Computed values

We ran ωB97M-V//r2SCAN+rVV10 on the reaction O-H* + (O)2InMe* → (O)3In* + CH4 (later ligand exchange; following O-H* + InMe3 → O-InMe2* + CH4 and then O-H* + O-InMe2* → (O)2InMe* + CH4; the grafted In is bonded to two O of the surface) on amorphous SiO2 with 4.1 OH/nm² (1.45 nm² simulation cell) (remark: r2SCAN+rVV10 missed its lab check on barriers; may be largely strain; one patch of a glass that a learned potential made) and found that its energy barrier measured from the start of the path is 1.56 eV and its energetic span of the reaction path, desorption included (largest rise from any state to a later one) is 1.56 eV.
We ran rev-vdW-DF2//r2SCAN+rVV10 on the reaction H* + H* → H2(g) (recombinative desorption) at neighbouring atoms of two dimers in one row (Si-H and Si-H) on otherwise clean Si(001)-2×1, calculated in a cell of four dimers (1.18 nm² simulation cell) (remark: r2SCAN+rVV10 missed its lab check on barriers; a bare dimer is flat rather than buckled in some state; a state with two lone dangling bonds may have a lower, spin-polarized form; an unconfirmed saddle) and found that its activation energy Ea is 2.01 eV and its Ea,rev (from adsorbed products) is 0.07 eV.